According to r2SCAN meta-GGA, PdCd in Pm-3m has a mean density of states in a window of roughly ±0.2 eV centred on EF of 0.381 states/eV per atom.

At the r2SCAN meta-GGA level, MgCdZn2S4 in I-4m2 shows an atomic volume of 17.7 Å³ per atom.

At the HSE06 hybrid DFT level, Ir4HgGa3 in P4/mmm (remark: doubtful: it includes the strain energy of another functional's geometry) shows a ΔEf of -0.28 eV/atom.

At the DFT (PBEsol) level, LaPtAuCd2 in P4/nmm shows a ΔEf of -0.53 eV/atom.

According to DFT (PBEsol), Ti3MoCo2 in P-3m1 has a net magnetic moment μ of 0.03 Bohr magnetons per atom.

At the SG4 level, CuPdSn6 in R-3 (on the lattice of CuAuSn6) shows a mean density of states in a window of roughly ±0.2 eV centred on EF of 0.467 states/eV per atom.

According to HSE12s+SOC, ScHfAu4Si2 in Amm2 (biaxially strained by -0.8% in the (001) plane) has a mean density of states in a window of roughly ±0.2 eV centred on EF of 0.220 states/eV per atom.

According to PET-OMat-S (machine-learned potential), CaMn2Bi2 in P-3m1 (remark: not the ground state) has an atomic volume of 28.1 Å³ per atom.

At the HSE06 hybrid DFT level, PtAsS in P2_13 shows a mean density of states in a window of roughly ±0.4 eV centred on EF of 0.394 states/eV per atom.

At the r2SCAN meta-GGA level, Mg2ZrSiO6 in R3 shows a C33 of 346.2 GPa, a C44 of 120.7 GPa, a νH of 0.264, a longitudinal wave velocity of the polycrystalline aggregate of 9.125 km/s, a shear sound speed (polycrystalline) of 5.171 km/s and a Debye temperature from elastic constants of 795.1 K.

According to HSE06 hybrid DFT, Ni7Ir in P4/mmm (remark: doubtful: it includes the strain energy of another functional's geometry) has a ΔEf of 0.05 eV/atom.

At the DFT (PBEsol) level, AlMo2Mn in F-43m (remark: not the ground state) shows a net magnetic moment μ of 0.48 Bohr magnetons per atom.

According to PBEsol+DMFT, BaMn2F6 in P-31m (fixed SrMn2F6 cell) has a largest screened d-shell local moment in the paramagnetic phase of 4.913 Bohr magnetons and a largest instantaneous d-shell magnetic moment of 4.922 Bohr magnetons.

At the HISS+SOC level, C6H14N2Te10 in P-1 shows a calculated direct gap Eg,dir of 1.702 eV.

According to PET-OMat-S (machine-learned potential), MnIrCoAl in P4/nmm (ε_[001] = +0.8%, uniaxial) has an E_strained − E_unstrained of 0.372 meV per atom and a uniaxial stress σ (positive in tension) of 1.089 GPa.

According to r2SCAN+D3(BJ), C4H12Br4FeAs in F-43m (shear strain of +1.5% between the [001] and [110] directions) has a net magnetic moment μ of 0.23 Bohr magnetons per atom.

At the HSE06 hybrid DFT level, Sc3SnO2 in P6_3/mmc shows a ΔEf of -2.14 eV/atom.

At the HSE06 hybrid DFT level, YAgTe2 in P-3m1 shows a calculated direct gap Eg,dir of 1.692 eV.

At the vdW-DF-cx level, TaNbNi2Si2 in Pmn2_1 (at p = 12 GPa) shows a mean density of states in a window of roughly ±0.4 eV centred on EF of 0.564 states/eV per atom.

According to DFT-LDA, LaFe2Si in P63/mmc (remark: doubtful: it includes the strain energy of another functional's geometry) has a ΔEf of -0.37 eV/atom.

At the r2SCAN meta-GGA level, AgCo2SbTe4 in I-42m shows an atomic volume of 27.8 Å³ per atom.

At the TPSS level, tantalum monoboride in Fm-3m (fixed TaC cell) shows a calculated VBM–CBM gap of 0.00 eV. Experiment gives unstrained TaB (Cmcm) a band gap of 0 eV (a metal, no gap).

According to r2SCAN meta-GGA, zirconium germanate in I-4m2 has a ΔEf of -2.63 eV/atom.

At the HSE06 hybrid DFT level, Rb3SbF6 in R3 (biaxially strained by +2% in the (0001) plane) shows a lattice parameter along the a axis of 7.005 Å, a lattice constant c of 15.48 Å, a crystallographic density Dx of 3.728 g/cm3, a mean NN distance of 2.362 Å, a min. F–1NN distance of 2.053 Å and a maximum distance from F to its first-shell neighbors of 2.338 Å.

According to r2SCAN0, magnesium germanium phosphide in Cm (remark: doubtful: it includes the strain energy of another functional's geometry) has a total-energy difference E − E(ordered I-42d) of 177.2 meV per atom.

According to BEEF-vdW, Bi2SbS4 in Imma (+1% uniaxial strain along [100]) has a mean density of states in a window of roughly ±0.4 eV centred on EF of 0.348 states/eV per atom.

At the rev-vdW-DF2 level, stibine in Ama2 (remark: doubtful) shows an atomic volume of 17.6 Å³ per atom.

At the r2SCAN meta-GGA level, MnNi2As in P4/mmm shows an atomic volume of 12.2 Å³ per atom.

According to DFT-LDA, ZrPt4S4Se6 in P3m1 (remark: doubtful: it includes the strain energy of another functional's geometry) has a ΔEf of -0.68 eV/atom.

According to DFT (PBEsol), LiIn2BiSe2 in I-4m2 has a lowest ω_opt(Γ) (< 0 if imaginary) of 22.59 cm⁻¹.

According to DFT (PBEsol), Gd2CoAl4Si2 in I4/mmm has a net magnetic moment μ of 1.58 Bohr magnetons per atom.

At the HISS level, Hf3ZrO8 in Amm2 (+1% biaxial strain in the (001) plane) shows a calculated VBM–CBM gap of 6.84 eV.